Computed values

- α-cristobalite SiO2(101) with 4.9 single silanols per nm², reaction Zr-O-H* + GaMe3 → Zr-O-GaMe2* + CH4 (next cycle's ligand exchange; following O-H* + ZrCl4 → O-ZrCl3* + HCl and then O-ZrCl3* + H2O → O-ZrCl2(OH)* + HCl and then O-ZrCl2(OH)* + H2O → O-ZrCl(OH)2* + HCl and then O-ZrCl(OH)2* + H2O → O-Zr(OH)3* + HCl; the grafted Zr is bonded to one O and one OH of the surface), 1.63 nm² cell: transition-state theory on r2SCAN+rVV10 (remark: this method missed its lab check on barriers) lg(k/s⁻¹) for passage over the barrier from the adsorbed state at 300 °C 6.2, lg(k/s⁻¹) for passage over the barrier from the adsorbed state at 400 °C 7.1
- β-Si3N4(0001) with 6.0 Si-H and 6.0 NH per nm², etch step (*N)2(*NH)SiH + HF(g) + HF(g) → (*N)2(*NH)SiF + HF(g) + H2(g) (HF replacing H, with a second HF as the proton's relay), 1.50 nm² slab model: transition-state theory on HSE06-D3(BJ)//r2SCAN+rVV10 with a CCSD(T) cluster correction (remark: r2SCAN+rVV10 missed its lab check on barriers) log10 of the rate constant in s⁻¹ for passage from the adsorbed state through the TS at 25 °C -19.1, log10 of the rate constant in s⁻¹ for passage from the adsorbed state through the TS at 250 °C -5.8, log10 of the rate constant in s⁻¹ for passage from the adsorbed state through the TS at 600 °C 1.3
- Ge(100) 2×1 with each dimer SH-capped on one atom and H-capped on the other, the SH-capped atoms all on the same side of the row, etch step (*Ge)2(*GeH)Ge(SH) + HF(g) + HF(g) → (*Ge)2(*GeH)GeF + HF(g) + H2S(g) (HF replacing SH, with a second HF as the proton's relay), site atom Ge initially bonded to S (2.26 Å) and three Ge (2.45, 2.46, 2.50 Å), 1.28 nm² supercell: transition-state theory on rev-vdW-DF2//r2SCAN+rVV10 (remark: r2SCAN+rVV10 missed its lab check on barriers; the products lie above the transition state) lg(k/s⁻¹) at 25 °C, reactant already adsorbed -0.5, lg(k/s⁻¹) at 250 °C, reactant already adsorbed 4.9, lg(k/s⁻¹) at 600 °C, reactant already adsorbed 7.8
- otherwise clean Si(001)-2×1 with in-plane strain ε∥ = +3.0%, reaction SiH2Cl* → SiH2* + Cl* (decomposition of an adsorbed fragment; the group's Cl moves to a surface Si atom that is three or more bonds from its site, and its Si atom bonds to a surface Si atom that is two bonds from its site) at the two atoms of one dimer (Si-SiH2Cl and Si-Cl), lateral cell area of 2.51 nm²: transition-state theory on RPBE//r2SCAN+rVV10 (remark: r2SCAN+rVV10 missed its lab check on barriers; a bare dimer is flat rather than buckled in some state; on this stretched face a flat dimer may be lower; the path was followed in a higher electronic state; the reference surface relaxed to a lower form) log10 of k in 1/s for the activated step at a temperature of 400 °C 5.6, log10 of k in 1/s for the activated step at a temperature of 600 °C 7.1, log10 of k in 1/s for the activated step at a temperature of 800 °C 8.0, log10 of k in 1/s for the activated step at a temperature of 1000 °C 8.7
- hydroxylated α-Al2O3(0001) surface (15.3 bridging OH nm⁻²), reaction O-H* + O-AlBr2* → (O)2AlBr* + HBr (later ligand exchange; following O-H* + AlBr3 → O-AlBr2* + HBr; the grafted Al is bonded to one O and two OH of the surface), lateral cell area of 1.37 nm²: transition-state theory on ωB97M-V//r2SCAN+rVV10 (remark: r2SCAN+rVV10 missed its lab check on barriers; the products lie above the transition state) log10 of k in 1/s for the activated step at a temperature of 100 °C 7.8, log10 of k in 1/s for the activated step at a temperature of 200 °C 8.8, log10 of k in 1/s for the activated step at a temperature of 300 °C 9.5, log10 of k in 1/s for the activated step at a temperature of 400 °C 10.0
- hydroxylated m-HfO2(-111) (2.3 terminal OH nm⁻², 2.3 bridging OH nm⁻²), reaction O-H* + O-GaMe2* → (O)2GaMe* + CH4 (later ligand exchange; following O-H* + GaMe3 → O-GaMe2* + CH4; the grafted Ga is bonded to one O and one OH of the surface), lateral cell size 1.31 nm²: transition-state theory on rev-vdW-DF2//r2SCAN+rVV10 (remark: r2SCAN+rVV10 missed its lab check on barriers) decimal log of the per-second rate constant for surmounting the reaction barrier at 100 °C -6.4, decimal log of the per-second rate constant for surmounting the reaction barrier at 200 °C -2.2, decimal log of the per-second rate constant for surmounting the reaction barrier at 300 °C 0.4, decimal log of the per-second rate constant for surmounting the reaction barrier at 400 °C 2.3
- hexagonal La2O3(0001) hydroxylated to 10.0 OH/nm², reaction O-H* + AlEt3 → O-AlEt2* + C2H6 (first ligand exchange), lateral cell area of 1.20 nm²: transition-state theory on ωB97M-V//r2SCAN+rVV10 (remark: r2SCAN+rVV10 missed its lab check on barriers) common logarithm of the rate constant in s⁻¹ for the adsorbed reactant to cross the barrier at 100 °C 4.3, common logarithm of the rate constant in s⁻¹ for the adsorbed reactant to cross the barrier at 200 °C 6.0, common logarithm of the rate constant in s⁻¹ for the adsorbed reactant to cross the barrier at 300 °C 7.0, common logarithm of the rate constant in s⁻¹ for the adsorbed reactant to cross the barrier at 400 °C 7.8
- H-terminated Si0.5Ge0.5(100)-(2×1) with one H per dimer atom, reaction Si-H* + SiCl4 → Si-SiCl3* + HCl (ligand exchange on a hydrogen-ended surface), lateral cell area of 1.22 nm²: transition-state theory on ωB97M-V//r2SCAN+rVV10 with a CCSD(T) cluster correction (remark: not checked against measurements; one random arrangement of the alloy) common logarithm of the rate constant in s⁻¹ for the adsorbed reactant to cross the barrier at 300 °C -5.9, common logarithm of the rate constant in s⁻¹ for the adsorbed reactant to cross the barrier at 400 °C -3.1